First-principles data

compound & space group & case & theory & remark & result & lab value \\
\hline
CoMn3Si2V2 & R3m, No. 160 & - & PBEsol & - & bulk modulus 270 GPa & - \\
Mo3Nb & Fm-3m, No. 225 & (110) surface plane, 6.7 Å film & HSE06 & - & theoretical band gap 0.00 eV & - \\
Ag2F5Mn & C2/c, No. 15 & Hg_{Ag} defect, 1 in 8 & r2SCAN+rVV10 & - & net spin moment of the cell 1 μB; largest spin moment on one atom 3.419 μB & - \\
Mn3TaV2 & P4/mmm, No. 123 & B_{i}^0 defect, 24-atom cell, from the pure elements & HSE06 & doubtful: it includes the strain energy of another functional's geometry & formation energy 2.11 eV & - \\
C5Ta2Zr3 & C2/m, No. 12 & (100) surface plane, 9.3 Å film & TM & - & work function 4.57 eV & - \\
BaFeNiP2 & C2, No. 5 & Vac_{Ba}^0 defect, 30-atom cell & PBEsol & - & density of states within about 0.4 eV of the Fermi level 0.640 states/eV per atom; net spin moment of the cell 0.000 μB; largest spin moment on one atom 1.056 μB & - \\
AgCu2PS4 & Pmn21 & - & HSEsol & - & theoretical band gap 2.46 eV & - \\
Cd6HgSeTe6 & R3m, No. 160 & Sb_{Te} defect (site 4 of 6), 1 in 18 & AM05 & doubtful: the moment doesn't fit the electron count, so bands are partly filled on this k-mesh & net spin moment of the cell 0.530 μB; largest spin moment on one atom 0.058 μB & - \\
Mo2SSe2Te3W & Cm, No. 8 & - & rev-vdW-DF2 & - & volume 23.0 Å³/atom & - \\
dititanium carbide (Ti2C) & I41/amd, No. 141 & Zn_{Ti} defect, 1 in 16 & PET-OMat-S (machine-learned potential) & - & substitution energy 2.17 eV & - \\
double perovskite Sr2AlTaO6 & Fm-3m & Ba substituting for Sr, 1 in 8 & HSE06 & doubtful: it includes the strain energy of another functional's geometry & substitution energy 0.39 eV & - \\
K2Na2SSe & P4mm, No. 99 & Se_{S}^0 defect, 48-atom cell & HSE06 & - & theoretical widest gap near the Fermi level 3.156 eV; theoretical gap between filled and empty levels 3.156 eV & - \\
Ni2SiZr & - & (10-10) slab, about 10 Å thick (on the ordered crystal's own axes), with Ru for the outermost Ni & N12 & - & density of states within about 0.2 eV of the Fermi level 0.599 states/eV per atom & - \\
HfTiAl2 & P4/mmm & - & PBEsol & - & density of states within about 0.4 eV of the Fermi level 0.803 states/eV per atom & - \\
Co3FeMg2 & R-3m, No. 166 & Zn_{Co} defect, 1 in 12 & PBEsol+DMFT & - & largest lasting moment of a d shell in the paramagnet 1.947 μB; largest instantaneous moment of a d shell 2.373 μB & - \\
Al9Cu2Pt4 & P-1, No. 2 & Ag_{Cu} defect, 1 in 4 & r2SCAN+rVV10 & - & substitution energy 0.65 eV & - \\
CrIr8 & I4/mmm, No. 139 & Au_{Ir} defect (next to 1 Cr and 11 Ir), 1 in 24 & vdW-DF2 & doubtful: it includes the strain energy of another functional's geometry & substitution energy 1.13 eV & - \\
CaLa4Au5 & P4/mmm & (101) surface, 10.8 Å film & r2SCAN & - & work function 3.27 eV & - \\
Sc3Rh & Pnma & (001) surface, 9.0 Å film & HSE06 & doubtful: it includes the strain energy of another functional's geometry & surface energy 1.46 J/m2 & - \\
CrMo2N4Ru & P3m1, No. 156 & (11-20) surface plane, 4.2 Å film & r2SCAN+rVV10 & - & density of states within about 0.2 eV of the Fermi level 0.570 states/eV per atom & - \\
Nb6C3N & R3 & P substituting for C (site 1 of 3), 1 in 12 & HSE06 & - & substitution energy 1.13 eV & - \\
LaYBi & P4/nmm & (100) surface, 6.9 Å film & r2SCAN+SOC & - & density of states within about 0.2 eV of the Fermi level 1.498 states/eV per atom & - \\
CdHg2S4Zn & P3m1, No. 156 & (11-20) surface plane, 10.1 Å film & PBEsol & - & ionization energy 5.75 eV & - \\
1T-palladium diselenide & - & Pt_{Pd} defect, 1 in 9 & r2SCAN+rVV10 & - & substitution energy -0.34 eV & - \\
CaTl3 & Pm-3m & - & HSE06 & - & theoretical band gap 0.00 eV & band gap 0 eV (a metal, no gap) \\
Cu4GeSi3Y3 & Imm2, No. 44 & - & PBEsol & - & volume 16.5 Å³/atom & - \\
Cl3Li6N & P-3m1, No. 164 & (11-20) surface plane, 7.2 Å film & r2SCAN+D3(BJ) & doubtful: it includes the strain energy of another functional's geometry & surface energy 0.65 J/m2 & - \\
B2TaW & Pm, No. 6 & - & PBEsol & - & volume 10.7 Å³/atom & - \\
Sr2Au4AgGa3 & C222 & - & r2SCAN & - & density of states within about 0.4 eV of the Fermi level 0.403 states/eV per atom & - \\
Co3Pd2 & P3m1 & Ag substituting for Pd (site 2 of 4), 25% Ag & PBEsol+SOC & - & density of states within about 0.4 eV of the Fermi level 1.012 states/eV per atom; net spin moment of the cell 11.28 μB; largest spin moment on one atom 1.935 μB; largest orbital moment on one atom, in size 0.105 μB & - \\
AlGa2P3 & Pm, No. 6 & Vac_{Al}^0 defect (site 1 of 2), 24-atom cell & r2SCAN+D3(BJ)-ATM & doubtful: the moment doesn't fit the electron count, so bands are partly filled on this k-mesh & net spin moment of the cell 1.406 μB; largest spin moment on one atom 0.244 μB & - \\
In3Al3PAs5 & Pm & Si substituting for Al (next to 3 As and 1 P), 1 in 6 & PET-OMat-S+D3(BJ) (machine-learned potential) & - & substitution energy 1.44 eV & - \\